Computed values

[r²SCAN] tetragonal SrCuO₂, Ce incorporated on the Sr sublattice (Ce_{Sr}), on 1 of 8 sublattice sites: lattice parameter a = 3.938 Å, lattice constant c = 3.381 Å, average nearest-neighbor distance at the 8-coordinate dopant site = 2.428 Å, ΔV/V (per-atom volumes) = -0.320 %
[r²SCAN] Ag₅InSn (space group P4/mmm), Ga incorporated on the Sn sublattice (Ga_{Sn}), on 1 of 4 sublattice sites: lattice parameter a = 4.157 Å, lattice constant c = 8.045 Å, average nearest-neighbor distance at the 8-coordinate dopant site = 2.747 Å, ΔV/V (per-atom volumes) = -1.518 %
[r²SCAN] TiNb₄C₄ (space group I4/m): lattice parameter a = 7.019 Å, lattice constant c = 4.483 Å, ρ = 7.029 g/cm^3, average nearest-neighbor distance = 2.094 Å, average distance from Nb to its 5 nearest neighbors = 2.215 Å
[HSE] zinc metatitanate (space group P1̄): lattice parameter a = 5.483 Å, lattice parameter b = 5.484 Å, lattice constant c = 5.783 Å, ρ = 3.749 g/cm^3, average nearest-neighbor distance = 1.840 Å, shortest interatomic distance = 1.750 Å [experimental value: ZnTiO3 (R-3): density 5.16 g/cm³]
[GGA-PBEsol] Ba₂AgZn₃Sb₄ (space group P4̄m2), Sn incorporated on the Sb sublattice (Sn_{Sb}) (site 1 of 3), 25% Sn doping: lattice parameter a = 4.893 Å, lattice constant c = 10.65 Å, average nearest-neighbor distance at the 4-coordinate dopant site = 2.772 Å, ΔV/V (per-atom volumes) = -0.496 %
[r²SCAN] In₂AlGa₅As₆Sb₂ (space group P3m1), far configuration: lattice parameter a = 8.324 Å, lattice constant c = 13.74 Å, shortest Al–Al distance = 6.809 Å
[r²SCAN] Nb5Se4 (space group I4/m), Lu substituting for Nb (12-fold site), 1 in 15: lattice parameter a = 10.01 Å, lattice constant c = 3.453 Å, average nearest-neighbor distance at the 12-coordinate dopant site = 2.943 Å, ΔV/V (per-atom volumes) = 1.386 %
[r²SCAN] RhAlCl₆, Co incorporated on the Rh sublattice (Co_{Rh}) in a sheet, on 1 of 4 sublattice sites: lattice parameter a = 5.948 Å, geometric thickness (center to center of the outermost atoms) = 2.649 Å, average nearest-neighbor distance at the 6-coordinate dopant site = 2.260 Å, relative change in area per atom = -0.960 %
[r²SCAN] Sr₄PbO₅ (space group I4), Sb incorporated on the Pb sublattice (Sb_{Pb}), on 1 of 4 sublattice sites: lattice parameter a = 8.169 Å, lattice constant c = 5.211 Å, avg. dopant–NN distance = 1.993 Å, ΔV/V (per-atom volumes) = 0.325 %
[r2SCAN+rVV10] GaS (space group R-3m), Fe substituting for Ga, 1 in 14: lattice parameter a = 3.599 Å, lattice constant c = 23.15 Å, average nearest-neighbor distance at the 4-coordinate dopant site = 2.341 Å, ΔV/V (per-atom volumes) = 0.141 %
[r²SCAN] MgMoF₆ (space group P3̄1c), In incorporated on the Mo sublattice (In_{Mo}), on 1 of 6 sublattice sites: lattice parameter a = 4.994 Å, lattice constant c = 9.462 Å, average nearest-neighbor distance at the 6-coordinate dopant site = 2.074 Å, ΔV/V (per-atom volumes) = 0.769 %
[GGA-PBEsol] MoAlSb, (100)-oriented slab, with a thickness of about 9 Å: lattice parameter a = 3.434 Å, lattice parameter b = 8.579 Å, average nearest-neighbor distance = 2.730 Å, geometric thickness (center to center of the outermost atoms) = 6.995 Å
[r²SCAN] Y4Au5In (space group P4/mmm): lattice parameter a = 3.581 Å, lattice constant c = 17.58 Å, ρ = 10.72 g/cm^3, average nearest-neighbor distance = 3.055 Å, shortest interatomic distance = 3.004 Å
[r²SCAN] Pb8S5Se3 (space group P2/m), P substituting for Se (site 1 of 2), 1 in 6: lattice parameter a = 7.373 Å, lattice parameter b = 8.515 Å, lattice constant c = 7.393 Å, average nearest-neighbor distance at the 6-coordinate dopant site = 2.942 Å, ΔV/V (per-atom volumes) = -1.432 %
[r²SCAN] BiInNi₂O₆ (space group R3), Mg incorporated on the Bi sublattice (Mg_{Bi}), on 1 of 4 sublattice sites: lattice parameter a = 5.275 Å, lattice constant c = 13.36 Å, average nearest-neighbor distance at the 6-coordinate dopant site = 2.150 Å, ΔV/V (per-atom volumes) = -0.679 %
[r²SCAN] Ta4AuSiC2 (space group P-6m2): lattice parameter a = 3.201 Å, lattice constant c = 12.86 Å
[r²SCAN] YCu₄Ga₆ (space group P6̄m2), Al incorporated on the Ga sublattice (Al_{Ga}) (12-fold site), on 1 of 18 sublattice sites: lattice parameter a = 7.071 Å, lattice constant c = 3.965 Å, average nearest-neighbor distance at the 12-coordinate dopant site = 2.812 Å, ΔV/V (per-atom volumes) = -0.120 %
[r²SCAN] BaMgGa (space group P4/nmm), Cd substituting for Ga, 1 in 8: lattice parameter a = 4.789 Å, lattice constant c = 8.111 Å, average nearest-neighbor distance at the 4-coordinate dopant site = 2.992 Å, ΔV/V (per-atom volumes) = 1.535 %
[GGA-PBEsol] ilmenite-type sodium manganese trichloride: lattice parameter a = 6.529 Å, lattice constant c = 18.53 Å [experimental value: a = 6.591, c = 18.627 Å (ilmenite type, single crystal, single-crystal X-ray diffraction)]
[GGA-PBEsol] ZrMnGa₅ (space group P4/mmm), Ta incorporated on the Zr sublattice (Ta_{Zr}), on 1 of 4 sublattice sites (remark: doubtful): lattice parameter a = 4.079 Å, lattice constant c = 6.664 Å, average nearest-neighbor distance at the 12-coordinate dopant site = 2.856 Å, ΔV/V (per-atom volumes) = -0.780 %
[r²SCAN] rhombohedral molybdenum diboride, Pd incorporated on the Mo sublattice (Pd_{Mo}), 12.5% Pd doping: lattice parameter a = 3.014 Å, lattice constant c = 21.05 Å, average nearest-neighbor distance at the 10-coordinate dopant site = 2.422 Å, ΔV/V (per-atom volumes) = 0.903 %
[HSE] BaPtAs₂O₈ (space group C2/m), Sn incorporated on the As sublattice (Sn_{As}), on 1 of 6 sublattice sites: lattice parameter a = 8.247 Å, lattice parameter b = 5.453 Å, lattice constant c = 7.976 Å, average nearest-neighbor distance at the 4-coordinate dopant site = 1.946 Å, ΔV/V (per-atom volumes) = 1.797 %
[r²SCAN] Sn5Ge4Si (space group Cm): lattice parameter a = 14.29 Å, lattice parameter b = 4.306 Å, lattice constant c = 10.55 Å
[r²SCAN] CdZn₄Te₅ (space group Cm): lattice parameter a = 14.54 Å, lattice parameter b = 4.374 Å, lattice constant c = 10.75 Å
[r²SCAN] orthorhombic-II hafnium oxide: lattice parameter a = 5.518 Å, lattice parameter b = 3.300 Å, lattice constant c = 6.438 Å, ρ = 11.93 g/cm^3, average nearest-neighbor distance = 2.128 Å, average distance from Hf to its 9 nearest neighbors = 2.253 Å [experimental value: HfO2 (phase not stated): density 10.2 g/cm³]
[r²SCAN] CaPtPb₂O₆ (space group Cmmm): lattice parameter a = 7.566 Å, lattice parameter b = 10.69 Å, lattice constant c = 3.490 Å
[HSE] MgVO₃ (space group Cmcm), Ca incorporated on the Mg sublattice (Ca_{Mg}), on 1 of 6 sublattice sites: lattice parameter a = 5.293 Å, lattice parameter b = 10.28 Å, lattice constant c = 5.234 Å, average nearest-neighbor distance at the 5-coordinate dopant site = 2.230 Å, ΔV/V (per-atom volumes) = 3.050 %
[GGA-PBEsol] MgSn₂ (space group C2/m): lattice parameter a = 10.50 Å, lattice parameter b = 3.275 Å, lattice constant c = 9.482 Å, ρ = 5.902 g/cm^3, average nearest-neighbor distance = 3.056 Å, β (conventional cell) = 115.4 degrees
[r²SCAN] Sr₃HfV₂O₉ (space group P3̄m1): lattice parameter a = 5.554 Å, lattice constant c = 6.812 Å
[GGA-PBEsol] Ca₂Zn₃ (space group P4/mbm): lattice parameter a = 7.013 Å, lattice constant c = 4.553 Å
[r²SCAN] Ca₆Zn₅Ga (space group C2/m), Cd incorporated on the Zn sublattice (Cd_{Zn}) (site 2 of 3), on 1 of 15 sublattice sites: lattice parameter a = 5.142 Å, lattice parameter b = 15.44 Å, lattice constant c = 7.418 Å, average nearest-neighbor distance at the 8-coordinate dopant site = 3.224 Å, ΔV/V (per-atom volumes) = 0.820 %
[r²SCAN] MgCu2SnSe4 (space group I-4), Pb substituting for Sn, 1 in 4: lattice parameter a = 5.777 Å, lattice constant c = 11.62 Å, average nearest-neighbor distance at the 4-coordinate dopant site = 2.712 Å, ΔV/V (per-atom volumes) = 0.933 %